According to PBE0-D3(BJ)//ωB97X-D3(BJ), the gas-phase dissociative electron attachment e⁻ + AlH(NMe2)2 → AlH(NMe2)⁻ + NMe2 (remark: not checked against measurements) has a thermochemical threshold energy at 0 K of 2.70 eV.
At the transition-state theory on HSE06-D3(BJ)//r2SCAN+rVV10 level, the reaction O-H* + MoO2Cl2 → O-MoO2Cl* + HCl at a full inhibitor layer of trimethoxy(propyl)silane (bound by Si(nPr)(OMe)3 + H* → SiC5H13O2* + CH4O; 2.5 per nm²), less one molecule per cell, on amorphous HfO2 with 6.7 OH per nm² (1.19 nm² cell, gas at 10 Pa) (remark: not checked against measurements; an unconfirmed saddle; one patch of a glass that a learned potential made; the separated products may be too high; with estimated vibrations) shows a log10 of the net rate per site in s⁻¹, ignoring competing reactions (250 °C) of 4.2, a log10 of the net rate per site in s⁻¹, ignoring competing reactions (400 °C) of 4.2 and a log10 of the net rate per site in s⁻¹, ignoring competing reactions (550 °C) of 4.1.
At the DFT (PBEsol) level, L1₁-ordered PtCu (remark: not checked against measurements) shows a Fermi surface area summed over both spins of 37.4 Å⁻², a mean Fermi velocity of 8.27 ×10⁵ m/s and a density of states at the Fermi level of 0.389 states/(eV atom).
At the DFT (PBEsol) level, a periodic (111) heterostructure of alternating SrTiO₃ and SrSnO₃ perovskite layers (2 and 2 cation planes in turn, stress-free, space group Pc, pseudocubic axes a ≤ b ≤ c) (remark: not checked against measurements) shows a lattice constant a of 3.959 Å, a lattice constant b of 3.971 Å, a lattice constant c of 3.971 Å, a volume per formula unit of 62.41 Å³, a mean bond angle at the anions that join octahedra of 162.5 degrees and a largest deviation of a cell angle from 90° of 0.3 degrees.
At the LAK on r2SCAN geometries level, an O atom (bonded to 1 In, 1 Ga and 1 Zn; 3.46 Å from the defect) at interstitial H (charge -1; as a hydroxyl; nearest metals Zn at 2.5 Å, Ga at 2.6 Å, Zn at 2.6 Å, Ga at 2.8 Å and In at 2.8 Å) in amorphous InGaZnO₄ generated with a cooling rate of 270 K/ps (remark: such values missed their lab check; a learned potential made the glass; it may ionize in a larger cell; metals trap two of the electrons, and in HSE06 such forms are almost never as stable as charge +1) shows a quadrupole coupling C_Q of ¹⁷O of 4.83 MHz.
At the r2SCAN on r2SCAN+rVV10 geometries level, a surface Cu atom (bonded to 9 Cu, and to O of the adsorbate; 0.1 Å above the adsorbate-free surface's top heavy atom; one of 2 alike) beside intact adsorbed hexafluoroacetylacetone (enol) on adsorbate-free Cu(111) (1.14 nm⁻² coverage) shows a Bader charge of Cu (ground state) of 0.20 e and a Bader charge of Cu (with the core hole, counting its charge) of 0.69 e.
According to r2SCAN meta-GGA, a Zn atom (neighbours O at 1.86, 2.00, 2.02 and 2.05 Å; nearest metal Zn at 3.01 Å) in amorphous oxide of In and Zn in the atomic ratio 1:1 (pristine, quenched model 1) (remark: not checked against measurements; a learned potential made the glass) has an initial-state Zn 1s binding-energy shift (relative to its element's mean in the defect-free film) of -0.29 eV.
At the rev-vdW-DF2 with spin-orbit coupling level, a BN monolayer on a polar CuBiP₂Se₆ monolayer (√7×√7 on 1×1 cells, rotated by 19°, the polar layer strained to fit, as the polar layer's dipole switches from away from BN to toward it) (remark: not checked against measurements) shows a change in the mean electrostatic potential at BN's atoms relative to the polar layer's of 0.298 V.